First-principles data

Within PBE0@PBE, monoclinic Br1 Cl2 I1 K4 (P2/m, #10) (SL with (m, n) = (1, 1)) is found to have a computed energy gap of 6.01 eV.

Within SCAN, hexagonal N2 Nb1 Ta1 (P-6m2, #187) is found to have a computed energy gap of 0.00 eV.

orthorhombic Ge1 Hf2 O8 Si1 (Cmmm, #65) was studied in GW (G₀W₀@PBE), where its computed energy gap equals 3.40 eV.

trigonal C1 N1 Nb1 Ti1 (P3m1, #156) was studied in r2SCAN, where its computed energy gap equals 0.00 eV.